Simulation summary

crystal; system; functional; remark; result
H2O adsorbed on the (211) face of rhodium with an existing adlayer of 1.7 acac/nm²; 1.78 nm² cell, acac: acetylacetonate; rev-vdW-DF2; this method missed its lab check on clean surfaces; E_ads (negative if bound) -0.88 eV
BCl3 at the β-Si3N4(0001) surface, 6.0 Si–H bonds and 6.0 NH per nm²; adsorbed as the whole molecule, 0.67 per square nanometre; ωB97M-V//r2SCAN+rVV10; not checked against measurements; adsorption energy E_ads (negative = exothermic) -0.64 eV
AlMe2(OiPr) adsorbed on W(110), with half a layer of O in threefold hollows (2×1); adsorbed as the whole molecule, 0.88 per square nanometre; rev-vdW-DF2; "not checked against measurements; counts from the monomer, though the vapour can be largely dimers; at best metastable, as a reacted form is lower in r2SCAN+rVV10"; adsorption energy E_ads (negative = exothermic) -2.10 eV
N2O* on O-precovered Ir(111), 9.7 O nm⁻²; surface cell area 1.03 nm²; r2SCAN+rVV10//rev-vdW-DF2; "the same calculation in rev-vdW-DF2 missed its lab check on clean surfaces; the search may have missed a lower arrangement of the layer"; E_ads (negative if bound) -0.30 eV
CH4 on the bare IrO2(110) surface; adsorbed as the whole molecule, 0.83 per square nanometre; r2SCAN+rVV10; "this method missed its lab check; the thin slab distorts"; adsorption energy E_ads (negative = exothermic) -0.83 eV
C2H4 on an isolated h-BN monolayer (no support); adsorbed as the whole molecule, 0.74 per square nanometre; RPBE-D3//r2SCAN+rVV10; not checked against measurements; adsorption energy E_ads (negative = exothermic) -0.18 eV
SiH3(NiPr2) adsorbed on bare Cu(100); coverage 0.99 per nm², intact; vdW-DF2; "the same calculation in r2SCAN+rVV10 missed its lab check; at best metastable, as a reacted form is lower in r2SCAN+rVV10"; adsorption energy E_ads (negative = exothermic) -0.59 eV
N2 on the bare InP(110) surface; adsorbed as the whole molecule, 0.68 per square nanometre; ωB97M-V//r2SCAN+rVV10; the same calculation in r2SCAN+rVV10 missed its lab check; adsorption energy E_ads (negative = exothermic) -0.23 eV
AlEt3 adsorbed on fluorinated bixbyite Y2O3(111), with 3.1 bridging F per nm²; coverage 0.52 per nm², intact; ωB97M-V//r2SCAN+rVV10; "not checked against measurements; counts from the monomer, though the vapour can be largely dimers"; adsorption energy E_ads (negative = exothermic) -2.76 eV
N2O on GaN(0001), top Ga atoms three-quarters OH-terminated and one-quarter H2O-terminated; adsorbed as the whole molecule, 0.95 per square nanometre; RPBE-D3//r2SCAN+rVV10; "not checked against measurements; the slab has an unscreened polarization field; the surface is metastable, as it has a lower form"; adsorption energy E_ads (negative = exothermic) -0.20 eV
chd adsorbed on Mo(110) precovered with 2.3 (Cp) per nm²; 1.75 nm² cell, chd: 1,3-cyclohexadiene; RPBE//rev-vdW-DF2; the same calculation in rev-vdW-DF2 missed its lab check on clean surfaces; E_ads (negative if bound) 0.10 eV
SiCl4 adsorbed on Si-terminated CoSi2(111) precovered with 16.1 Si per nm²; 1.12 nm² cell; RPBE//rev-vdW-DF2; the same calculation in rev-vdW-DF2 missed its lab check on clean surfaces; "E_ads (negative if bound) 0.22 eV; change in E_ads with respect to the pristine surface (positive = less strongly bound) 0.00 eV"